DFT results

With r2SCAN shifted to the HSE06 gap, we obtain for Ba3In2(HPO3)6 (space group R-3) a refractive index at 589 nm (across c) of 1.64 and a refractive index at 589 nm (along c) of 1.63. With r2SCAN+U shifted to the HSE06 gap, we obtain for rhombohedral AcCo₂O₆Pa (space group R-3, no. 148) an onset of direct absorption at 1 per μm of 4.36 eV, a computed onset above band gap of 0.47 eV, an onset of direct absorption at 10 per μm of 4.97 eV, a direct absorption at 589 nm of 0.00 per μm and an efficiency of an ideal solar cell 0.5 μm thick by direct absorption of 0.0 %. With r²SCAN, we obtain for orthorhombic GaLa₂ (space group Immm, no. 71) a quadrupole coupling size (Ga) of 22.3 MHz and a highest NQR line (Ga) of 12.0 MHz. Calculations on tetragonal As₂Cd₂CsK (space group P4mm, no. 99) with r2SCAN+rVV10 yield an electron mass (in the ab plane) of 0.11 m_e and an electron mass (along c) of 0.22 m_e. With r²SCAN, we obtain for tetragonal InLa₉Sn₂ (space group P4/mmm, no. 123) a states at the Fermi level of 1.15 per eV per atom. With r²SCAN, we obtain for monoclinic Ga₄La₂Sc₃ (space group P2₁/c, no. 14) a nearest neighbours (Ga–Ga) of 2.63 Å, a nearest neighbours (Sc–Ga) of 2.86 Å and a nearest neighbours (La–Ga) of 3.11 Å. With r²SCAN, we obtain for rhombohedral Au₃Ba (space group R-3m, no. 166) an interband ε2 (3 eV) of 7.3 and an interband ε2 (5 eV) of 5.8. With r2SCAN+U+rVV10, we obtain for triclinic ordered FeI₂.₅Br₀.₅ (space group P1, no. 1) a distance to the next valence band of its spin of 0.02 eV. With r²SCAN, we obtain for tetragonal AsLaNiPdSb (space group P4/nmm, no. 129) a field gradient Vzz (La) of -3.29 ×10²¹ V/m², a field gradient's asymmetry (La) of 0.00, a quadrupole coupling size (La) of 16.4 MHz, a highest NQR line (La) of 3.51 MHz, a field gradient Vzz (Ni) of -0.52 ×10²¹ V/m² and a field gradient's asymmetry (Ni) of 0.00. With r2SCAN+SOC, we obtain for tetragonal CoCuHf₄ (space group P4/mmm, no. 123) an orbital moments (spins along c, Co) of 0.054 μB and an orbital moments (spins along a, Co) of 0.073 μB. Calculations on cubic Co₂MgS₄ (space group Fd-3m, no. 227) with r²SCAN yield a bulk modulus of 107 GPa. With r2SCAN+rVV10, we obtain for orthorhombic As₂BiEuNa₃Sr₂ (space group Amm2, no. 38) an effective density of valence states at 300 K of 2.9e+20 per cm³, a distance to the next valence band of its spin of 0.00 eV and a distance to the valence top of the other spin of 0.78 eV.